First-principles data

AlH(CH<sub>3</sub>)<sub>2</sub>Cl* → Al(CH<sub>3</sub>)<sub>2</sub>Cl* + H* on Al/Cu-terminated η2-CuAl(001) (axes b < c < a) | rev-vdW-DF2 (remark: this method puts whole depositions too far uphill) | surface reaction energy ΔE, each adsorbate in its own cell 0.03 eV
elementary step SiH<sub>3</sub>SiH* → SiH<sub>3</sub>* + SiH* over silicon-terminated ZrSi<sub>2</sub>(021) indexed with c < a < b | optB88-vdW//rev-vdW-DF2 (remark: not checked against measurements; a bond is so stretched that an adsorbate may be little more than its pieces) | surface reaction energy ΔE, each adsorbate in its own cell -0.69 eV
H-terminated Ge(001)-(2×1), reaction SnCl4(g) + H* → SnCl3* + HCl(g) (exchange with a surface group; the two bonds swap partners) at a surface Ge atom, 2.56 nm² cell | ωB97M-V//r²SCAN+rVV10 (remark: not checked against measurements) | reaction energy from separated reactants to separated products -0.61 eV
SiI* + H* → HI* + Si* on Si-terminated HfSi(210) (axes b < c < a) | rev-vdW-DF2 (remark: not checked against measurements) | surface reaction energy ΔE, each adsorbate in its own cell 0.96 eV
the reaction cyclo[C(CH3)(Si)CHCHCHCH]* → (MeCp)* + Si* on Sc/Si-terminated ScSi(010) (axes c < a < b) | RPBE//rev-vdW-DF2 (remark: not checked against measurements) | surface reaction energy ΔE, each adsorbate in its own cell -1.67 eV
Mo(110) with 8.0 F/nm² on the terrace, etch step *MoF5 + *F → MoF6(g) (the Mo is an adatom, and takes F from the terrace), 1.12 nm² cell | RPBE//r²SCAN+rVV10 (remark: not checked against measurements; the product is barely a minimum) | reaction energy to the adsorbed products, before desorption 1.38 eV | ΔE<sub>des</sub> of the gaseous product 0.78 eV
beta-PbF<sub>2</sub> (111), ligand transfer F* + AlCl(CH3)2 → Cl* + AlF(CH3)2, which hands Cl to a top Pb atom (originally bonded to 7 F), 1.35 nm² cell | rev-vdW-DF2//r²SCAN+rVV10 (remark: not checked against measurements; may include a rearrangement of the surface) | reaction energy from the separated reactants to the separated products -0.13 eV
reaction Rh(acac)(cod)* + O* → Rh(cod)* + CH3C(O)2CHC(CH3)O* on Rh(100), acac: acetylacetonate, cod: 1,5-cyclooctadiene | r²SCAN+rVV10//rev-vdW-DF2 (remark: this method puts whole depositions too far uphill) | surface reaction energy ΔE, each adsorbate in its own cell 0.41 eV
Al(CH<sub>3</sub>)<sub>2</sub>Cl* dissociation into Al(CH<sub>3</sub>)Cl* and CH<sub>3</sub>* on the Al/Ru-terminated RuAl(110) surface | optB88-vdW//rev-vdW-DF2 (remark: this method puts whole depositions too far uphill) | surface reaction energy ΔE, each adsorbate in its own cell -0.12 eV
Langmuir–Hinshelwood reaction of Ir(acac)* with O* to Ir(CH<sub>3</sub>C(O)CHC(CH<sub>2</sub>)O)* + OH* on the Ir(100) facet, acac: acetylacetonate | optB88-vdW//rev-vdW-DF2 (remark: this method puts whole depositions too far uphill) | surface reaction energy ΔE, each adsorbate in its own cell -0.52 eV
SiH<sub>3</sub>CH<sub>3</sub>* → CH<sub>3</sub>* + SiH<sub>3</sub>* on C54-TiSi<sub>2</sub>(111) (Si-terminated) with 1.7 C<sub>6</sub>H<sub>6</sub>/nm² preadsorbed, 1.82 nm² cell | optB88-vdW//rev-vdW-DF2 (remark: not checked against measurements; an adsorbed state may be short-lived) | surface reaction energy ΔE, each adsorbate in its own cell 0.08 eV
amorphous Ta2O5, reaction Ta-O + HBr → Ta-Br + H-O of one molecule with one Ta-O bond, at one 1.81 Å bond picked as typical, with the attacked Ta bonded to 5 O, and the leaving O to 2 Ta at an angle of 141° to the bond | PBE0-D3(BJ) on r²SCAN+rVV10 geometries (remark: the same calculation in r2SCAN+rVV10 missed its lab check on reaction energies; a learned potential made the glass; other bonds change too; the search is unsure in glasses with a metal; the molecule splits at another bond first; the attacked bond doesn't fully break; the search may have missed a lower form) | reaction energy ΔE referenced to the isolated molecule and the bare glass, negative if favorable 1.18 eV
clean amorphous HfO<sub>2</sub> surface, etch step SF4(g) → 2 F (each on 1 Hf) + SF2 (on 1 O), with the surface's O-Hf formed, and Hf-O and Hf-O parted (SF4 breaking its S-F bond), 1.19 nm² cell | ωB97M-V//r²SCAN+rVV10 (remark: not checked against measurements; one patch of a glass that a learned potential made) | reaction energy from the separated reactants to the product -3.65 eV
a-In<sub>2</sub>O<sub>3</sub>, reaction In-O + H2 → In-H + H-O of one molecule with one In-O bond, at one 2.13 Å bond picked for a low transition state, with the attacked In bonded to 5 O, and the leaving O to 4 In at angles of 102°, 112° and 141° to the bond | r²SCAN+rVV10 (remark: this method missed its lab check on reaction energies; a learned potential made the glass; other bonds change too; the search is unsure in glasses with a metal; reducing the cations instead may be far more favourable; includes a lasting rearrangement of the glass) | reaction energy ΔE referenced to the isolated molecule and the bare glass, negative if favorable 0.39 eV
borophosphosilicate glass (BPSG) with 3 B and 2 P atoms per 14 Si atoms (Si<sub>28</sub>B<sub>6</sub>P<sub>4</sub>O<sub>75</sub> cell), reaction Si-O + HBr → Si-Br + H-O of one molecule with one Si-O bond, at one 1.63 Å bond picked as typical, with the attacked Si bonded to 4 O, and the leaving O to 2 Si at an angle of 141° to the bond | r²SCAN on r²SCAN+rVV10 geometries (remark: the same calculation in r2SCAN+rVV10 missed its lab check on reaction energies; the glass is a bond-switching model) | reaction energy ΔE referenced to the isolated molecule and the bare glass, negative if favorable 1.20 eV
*CHN(CH)CHCHN → *CHN(C)CHCHN + *H on the Co/Si-terminated CoSi<sub>2</sub>(110) facet | optB88-vdW//rev-vdW-DF2 (remark: not checked against measurements; the surface itself rearranges) | surface reaction energy ΔE, each adsorbate in its own cell 0.22 eV